{"compound": "CdZn2SeTe2", "space_group": "Cm", "system": "+2.4% biaxial strain in the (010) plane, other dimensions held", "method": "r2SCAN", "average nearest-neighbour interatomic distance [angstrom]": 2.606, "shortest bond length from Se to its first coordination sphere [angstrom]": 2.501, "longest center-to-vertex distance in the Se coordination polyhedron [angstrom]": 2.713}
{"compound": "AlBiO3", "space_group": "R3m", "system": "ε_biax = +3% in the (0001) plane, all other strains zero", "method": "r2SCAN", "average nearest-neighbour interatomic distance [angstrom]": 1.958, "shortest bond length from O to its first coordination sphere [angstrom]": 1.889}
{"compound": "GeSSe", "system": "ultrathin sheet", "method": "PBEsol", "average nearest-neighbour interatomic distance [angstrom]": 2.463, "out-of-plane distance between the outermost atoms [angstrom]": 2.908, "unit cell dimension a [angstrom]": 3.477, "average nearest-neighbor distance at the 6-coordinate Ge site [angstrom]": 2.480}
{"compound": "HfS2", "system": "ultrathin sheet", "method": "PBE", "average nearest-neighbour interatomic distance [angstrom]": 2.552, "out-of-plane distance between the outermost atoms [angstrom]": 2.889, "unit cell dimension a [angstrom]": 3.643, "average nearest-neighbor distance at the 6-coordinate Hf site [angstrom]": 2.552}
{"compound": "SnTe4Zr", "system": "ultrathin sheet, strained +0.8% along both in-plane axes", "method": "PBEsol", "average nearest-neighbour interatomic distance [angstrom]": 2.898, "out-of-plane distance between the outermost atoms [angstrom]": 3.545, "shortest bond length from Te to its first coordination sphere [angstrom]": 2.888, "longest center-to-vertex distance in the Te coordination polyhedron [angstrom]": 3.025}
{"compound": "AgLaOSe", "space_group": "P3m1", "system": "lattice fixed to that of LaAgOTe", "method": "PBE", "average nearest-neighbour interatomic distance [angstrom]": 2.519, "average nearest-neighbor distance at the 3-coordinate Se site [angstrom]": 2.559}
{"compound": "ordered Pb3SnSe1.5Te2.5", "space_group": "Amm2", "system": "ε_biax = +1% in the (001) plane, all other strains zero", "method": "PBEsol", "average nearest-neighbour interatomic distance [angstrom]": 3.084, "shortest bond length from Se to its first coordination sphere [angstrom]": 2.993, "longest center-to-vertex distance in the Se coordination polyhedron [angstrom]": 3.175}
{"compound": "Cu3Se4Ta", "space_group": "P-43m", "system": "lattice fixed to that of Cu3TaS4", "method": "PBE", "average nearest-neighbour interatomic distance [angstrom]": 2.431, "average nearest-neighbor distance at the 4-coordinate Se site [angstrom]": 2.436}